[DFT-r2SCAN] Sn3HgMg2I12(001) slab (P-1): surface energy = 0.02 J/m²
[r2SCAN+rVV10] Cd7Hg7GdLiTe8Se8 (P1): bulk modulus = 40 GPa
[r2SCAN+rVV10] Bi2InBa2F(101) slab (P2_12_12_1): surface energy = 0.61 J/m²
[r2SCAN+rVV10] Na2MoO2F4·H2O (P2_12_12_1): theoretical band gap = 4.03 eV
[DFT-r2SCAN] Zr4SiCN4 (R3m): formation energy = -1.58 eV per atom
[DFT-r2SCAN] tetragonal chromium monoboride(110) slab (I4_1/amd): work function = 5.18 eV [measured: CrB (Cmcm): work function 3 eV (thermionic emission)]
[DFT-r2SCAN] ThAl2SrO6 (I-42m): density = 7.27 g/cm³, cohesive energy = 6.72 eV/atom
[DFT-r2SCAN] Ta4C3 (Pm-3m): shear modulus = 149 GPa, Young's modulus = 384 GPa
[r2SCAN with the RPA's correction] Ti6Sc3N8 (P-31m), neutral missing N atom (V_N): energy of a vacancy of the most electronegative element with the RPA's correction = 3.92 eV
[r2SCAN+U] Ni16Si7PoO32 (P-43m): density = 5.68 g/cm³
[DFT-r2SCAN] K3Bi2V3O12 (C2/c), (310) surface: surface energy = 0.50 J/m²
[DFT-r2SCAN] ReW5Si12 (Cmme): formation energy = -0.29 eV per atom
[DFT-r2SCAN] TaZr4Hf3C4N4 (I4/mmm): volume = 12.1 Å³ per atom
[DFT-HSE06] In2C3N6 (P321): theoretical band gap = 3.34 eV
[r2SCAN+rVV10] sodium indate (NaInO2) (R-3m): shear modulus = 66 GPa, Young's modulus = 165 GPa
[DFT-HSE06] SiC (P-6m2): theoretical least direct gap = 3.00 eV, density = 3.18 g/cm³, energy above competing phases = 133 meV/atom [measured: SiC (3C, F-43m): smallest direct gap 6.0 eV (298 K); SiC (phase not stated): density 3.21 g/cm³ (pore-free)]